Calculated properties

formula, system, theory, remark, result
AlCl3* -> AlCl2* + Cl* on γ-TiAl(110) with Al termination, -, optB88-vdW//rev-vdW-DF2, the same calculation in rev-vdW-DF2 missed its lab check, activation energy (Ea) relative to the adsorbed reactant state 0.23 eV; TS energy vs. gas-phase reactant -1.76 eV
bond scission of adsorbed CHCHCH that gives C2H2* and CH* on the Si-terminated (111) surface of CoSi2, -, rev-vdW-DF2, this method missed its lab check, activation energy (Ea) relative to the adsorbed reactant state 1.32 eV
the reaction CpH* → (Cp)* + H* on Ni/Si-terminated NiSi(111), -, RPBE//rev-vdW-DF2, -, activation energy (Ea) relative to the adsorbed reactant state 0.86 eV; TS energy vs. gas-phase reactant 0.09 eV
the reaction CH2NH2* → CHNH2* + H* on Sc/Si-terminated ScSi(010) (axes c < a < b), -, optB88-vdW//rev-vdW-DF2, the same calculation in rev-vdW-DF2 missed its lab check, activation energy (Ea) relative to the adsorbed reactant state 1.63 eV
CH2C(CH)CH2(ads) → CH2C(C)CH2(ads) + H(ads) on Al-terminated θ-phase CuAl2(001), -, rev-vdW-DF2, this method missed its lab check; the surface itself rearranges, activation energy (Ea) relative to the adsorbed reactant state 1.67 eV
reaction AlH2(Me-amd)* → AlH(Me-amd)* + H* on Ru(0001), "Me-amd: N,N'-dimethylacetamidinate", optB88-vdW//rev-vdW-DF2, the same calculation in rev-vdW-DF2 missed its lab check, activation energy (Ea) relative to the adsorbed reactant state 0.05 eV; TS energy vs. gas-phase reactant -3.46 eV
"CH3N(CH3)NH(a) → N(CH3)2(a) + NH(a), TiN(100), N/Ti termination", -, rev-vdW-DF2, this method missed its lab check, activation energy (Ea) relative to the adsorbed reactant state 0.96 eV
*SiHF3 → *SiHF2 + *F over Ir(111), -, optB88-vdW//rev-vdW-DF2, the same calculation in rev-vdW-DF2 missed its lab check; it probably has a faster way to split, activation energy (Ea) relative to the adsorbed reactant state 1.03 eV; TS energy vs. gas-phase reactant 0.74 eV
AlCl2F* → AlCl2* + F* on the Al-terminated Al3Ta(110) surface, -, rev-vdW-DF2, this method missed its lab check; the top lies below the separated reactants or products, activation energy (Ea) relative to the adsorbed reactant state 0.68 eV; TS energy vs. gas-phase reactant -1.71 eV
the reaction Zn(C2H5)2F* → Zn(C2H5)F* + C2H5* on Mo(110), -, RPBE//rev-vdW-DF2, "a bond is so stretched that an adsorbate may be little more than its pieces; only an estimate, as no saddle converged", activation energy (Ea) relative to the adsorbed reactant state 0.12 eV
dissociation of adsorbed N2H4 into 2 adsorbed NH2 on Cu(111), -, r²SCAN+rVV10//rev-vdW-DF2, the same calculation in rev-vdW-DF2 missed its lab check, activation energy (Ea) relative to the adsorbed reactant state 0.75 eV; TS energy vs. gas-phase reactant -0.24 eV
AlCl2* → AlCl* + Cl* on the Al-terminated Al3Ti(110) surface, -, rev-vdW-DF2, this method missed its lab check, activation energy (Ea) relative to the adsorbed reactant state 0.36 eV